DFT results

Ba2CaWO6 (I4/m, #87), (110)-plane biaxial strain: +1.2% by DFT (PBEsol) => energy difference ΔE with respect to the unstrained lattice 3.024 meV per atom, average in-plane stress (tensile positive) 2.959 GPa
Na2InCrO4 (C2/m, #12), (001)-plane biaxial strain: -0.75% by MACE-MPA-0 (machine-learned potential) => energy difference ΔE with respect to the unstrained lattice 0.904 meV per atom, average in-plane stress (tensile positive) -1.641 GPa
NaI (Fm-3m, #225), +2.4% biaxial (110) strain at constant perpendicular cell length by DFT (PBEsol) => energy difference ΔE with respect to the unstrained lattice 3.179 meV per atom, average in-plane stress (tensile positive) 0.853 GPa
In2AlAsSb2 (Imm2, #44), -4.5% biaxial (001) strain at constant perpendicular cell length by SevenNet-0 (machine-learned potential) => energy difference ΔE with respect to the unstrained lattice 41.61 meV per atom, average in-plane stress (tensile positive) -5.120 GPa
AuCu5Sn4Bi2 (Cm), -0.75% biaxial strain in the (001) plane by DFT (r2SCAN) (remark: doubtful) => energy difference ΔE with respect to the unstrained lattice 1.325 meV per atom
Sr2TiCoO6 (P4/mmm, #123), under uniaxial strain of +4.5% in the [001] direction by CHGNet 0.3.0 (machine-learned potential) => energy difference ΔE with respect to the unstrained lattice 8.604 meV per atom, uniaxial stress (tension positive) 5.383 GPa
Bi4Sb2Te9, atomically thin sheet, under an in-plane biaxial strain of +0.5% by PET-OMat-S+D3(BJ) (machine-learned potential) => energy difference ΔE with respect to the unstrained lattice 0.317 meV per atom, average in-plane stress (tensile positive) 0.315 N/m
In6P5As (C222, #21), +2.4% biaxial (001) strain at constant perpendicular cell length by GFN1-xTB (tight binding) => energy difference ΔE with respect to the unstrained lattice 12.79 meV per atom, average in-plane stress (tensile positive) 3.005 GPa
ordered Ge0.25Si0.75O2 (P-4, #81), under uniaxial strain of +3% in the [100] direction by DFT (PBEsol) => energy difference ΔE with respect to the unstrained lattice 1.956 meV per atom, uniaxial stress (tension positive) 1.776 GPa
Al2Cu (P-3m1, #164), under uniaxial strain of +1.5% in the [1-100] direction by PET-MAD-S 1.6 (machine-learned potential) => energy difference ΔE with respect to the unstrained lattice 1.140 meV per atom, uniaxial stress (tension positive) 1.665 GPa
NaMgSb (P4/nmm, #129), (001)-plane biaxial strain: -1.2% by PBE+D4 (remark: doubtful: the cell isn't fully relaxed) => energy difference ΔE with respect to the unstrained lattice 1.608 meV per atom, average in-plane stress (tensile positive) -0.797 GPa
Ti3PtSi4 (Pm, #6), -4.5% strain along the [001] axis, no transverse cell relaxation by MACE-MPA-0 (machine-learned potential) => energy difference ΔE with respect to the unstrained lattice 14.40 meV per atom, uniaxial stress (tension positive) -7.714 GPa
Ba2SrTi3O9 (Cmmm, #65), (001)-plane biaxial strain: +2% by DFT (r2SCAN) => energy difference ΔE with respect to the unstrained lattice 10.04 meV per atom, average in-plane stress (tensile positive) 6.490 GPa
CoAg2Cu5 (P3m1, #156), under uniaxial strain of -1.5% in the [1-100] direction by PET-OMat-S (machine-learned potential) => energy difference ΔE with respect to the unstrained lattice 1.085 meV per atom, uniaxial stress (tension positive) -1.716 GPa
In3P2As (Cc, #9), +1% strain along the [001] axis, no transverse cell relaxation by GFN1-xTB (tight binding) => energy difference ΔE with respect to the unstrained lattice 0.795 meV per atom, uniaxial stress (tension positive) 0.943 GPa
CoN (F-43m, #216), under uniaxial strain of -2.4% in the [111] direction by PET-OMAD-S (machine-learned potential) => energy difference ΔE with respect to the unstrained lattice 1.927 meV per atom, uniaxial stress (tension positive) -2.901 GPa
Sc2AlN3 (C2/m, #12), under uniaxial strain of -3% in the [100] direction by DFT (PBEsol) => energy difference ΔE with respect to the unstrained lattice 12.94 meV per atom, uniaxial stress (tension positive) -13.25 GPa
scheelite SrWO4 (I41/a), -4.5% biaxial strain in the (001) plane by DFT (r2SCAN) (remark: doubtful) => energy difference ΔE with respect to the unstrained lattice 33.29 meV per atom
Ge3Si7 (Cm), +1.2% uniaxial strain along [100] by Tersoff (force field) => energy difference ΔE with respect to the unstrained lattice 1.435 meV per atom, uniaxial stress (tension positive) 1.829 GPa
Sr2HfTiO6 (Amm2, #38), under +1.5% shear between [001] and [100] by DFT (PBEsol) => energy difference ΔE with respect to the unstrained lattice 0.752 meV per atom, shear stress 1.237 GPa
In2GeSiO7 (Cm), -2% biaxial strain in the (001) plane by MACE-MPA-0 (machine-learned potential) => energy difference ΔE with respect to the unstrained lattice 5.157 meV per atom, average in-plane stress (tensile positive) -3.139 GPa
WCo2Ni2Si7 (R3m), -0.5% biaxial strain in the (0001) plane by SevenNet-l3i5 (machine-learned potential) => energy difference ΔE with respect to the unstrained lattice 0.460 meV per atom, average in-plane stress (tensile positive) -1.088 GPa
rutile GeO2 (P42/mnm), -1% biaxial strain in the (001) plane by PET-OMAD-S (machine-learned potential) => energy difference ΔE with respect to the unstrained lattice 2.209 meV per atom, average in-plane stress (tensile positive) -3.852 GPa
RuRh (R-3m, #166), (11-20)-plane biaxial strain: -2.25% by PET-OMat-S (machine-learned potential) => energy difference ΔE with respect to the unstrained lattice 27.09 meV per atom, average in-plane stress (tensile positive) -14.44 GPa
CdInGaO4 (Imma, #74), (100)-plane biaxial strain: -0.75% by SevenNet-0 (machine-learned potential) => energy difference ΔE with respect to the unstrained lattice 1.064 meV per atom, average in-plane stress (tensile positive) -1.731 GPa
HfZr2Nb2O10 (R-3m, #166), +2% biaxial (0001) strain at constant perpendicular cell length by SevenNet-0 (machine-learned potential) => energy difference ΔE with respect to the unstrained lattice 11.91 meV per atom, average in-plane stress (tensile positive) 8.331 GPa
Hf2ZrNbO8 (Pmm2, #25), under uniaxial strain of +1.5% in the [100] direction by DFT (PBE) => energy difference ΔE with respect to the unstrained lattice 1.763 meV per atom, uniaxial stress (tension positive) 3.417 GPa
ordered Cd0.2Zn0.8Se (I-4m2, #119), under uniaxial strain of -1% in the [001] direction by Stillinger-Weber (force field) => energy difference ΔE with respect to the unstrained lattice 0.475 meV per atom, uniaxial stress (tension positive) -0.633 GPa
Heusler VFe2Al, (110)-plane biaxial strain: +2% by DFT (LDA) => energy difference ΔE with respect to the unstrained lattice 12.66 meV per atom, average in-plane stress (tensile positive) 8.919 GPa
WSTe (P-6m2), +1.2% uniaxial strain along [11-20] by PBE+D3(BJ) => energy difference ΔE with respect to the unstrained lattice 1.512 meV per atom, uniaxial stress (tension positive) 2.086 GPa
ordered Ge0.9Si0.1 (I-4m2, #119), under +0.75% shear between [100] and [001] by PBE+D3(BJ) => energy difference ΔE with respect to the unstrained lattice 0.246 meV per atom, shear stress 0.455 GPa
Ta6Mo (C2/m, #12), +3% strain along the [010] axis, no transverse cell relaxation by EAM (force field) => energy difference ΔE with respect to the unstrained lattice 12.99 meV per atom, uniaxial stress (tension positive) 7.740 GPa